Computed values

Within r2SCAN+rVV10, one Ar atom in non-crystalline TiSi2O6 (remark: not checked against measurements; a learned potential made the glass; in some cells counted from a lower form of the glass) is found to have an incorporation energy at the lowest-energy site (relative to the isolated gas species, negative if bound, median of 5 supercells) of -0.27 eV and a dissolution energy at the most favorable site including zero-point energy (referenced to the free gas, negative for binding, median across 5 cells) of -0.26 eV.
Within PBE0-D3(BJ) on r2SCAN+rVV10 geometries, one H2 molecule in non-crystalline GeSe2 (remark: not checked against measurements; a learned potential made the glass) is found to have an incorporation energy at the lowest-energy site (relative to the isolated gas species, negative if bound, median of 5 supercells) of -0.16 eV.
One Kr atom in non-crystalline Al3O3N was studied in rev-vdW-DF2 on r2SCAN+rVV10 geometries (remark: not checked against measurements; a learned potential made the glass), where its incorporation energy at the lowest-energy site (relative to the isolated gas species, negative if bound, median of 5 supercells) equals 2.27 eV.
Within r2SCAN on r2SCAN+rVV10 geometries, one triplet O2 molecule in amorphous Zr2Al2O7 (remark: not checked against measurements; a learned potential made the glass; the search can miss sites where the gas takes an electron or reacts; in some cells the gas is partly an ion, which semilocal DFT favours, or some of the gas's spin passes to the glass) is found to have an incorporation energy at the lowest-energy site (relative to the isolated gas species, negative if bound, median of 5 supercells) of 1.14 eV.
Within rev-vdW-DF2 on r2SCAN+rVV10 geometries, one He atom in amorphous Y2O3 (remark: not checked against measurements; a learned potential made the glass; in some cells counted from a lower form of the glass) is found to have an incorporation energy at the lowest-energy site (relative to the isolated gas species, negative if bound, median of 5 supercells) of 0.28 eV.
One H2O molecule in amorphous Y2Si2O7 was studied in rev-vdW-DF2 on r2SCAN+rVV10 geometries (remark: not checked against measurements; a learned potential made the glass; for the intact gas, which may also react with the glass), where its incorporation energy at the lowest-energy site (relative to the isolated gas species, negative if bound, median of 5 supercells) equals -1.06 eV.
One N2 molecule in amorphous MgAl2O4 was studied in rev-vdW-DF2 on r2SCAN+rVV10 geometries (remark: not checked against measurements; a learned potential made the glass; in some cells the gas is partly an ion, which semilocal DFT favours), where its incorporation energy at the lowest-energy site (relative to the isolated gas species, negative if bound, median of 5 supercells) equals 1.02 eV.
One He atom in non-crystalline CaMgSi2O6 was studied in r2SCAN on r2SCAN+rVV10 geometries (remark: not checked against measurements; a learned potential made the glass), where its incorporation energy at the lowest-energy site (relative to the isolated gas species, negative if bound, median of 5 supercells) equals 0.09 eV.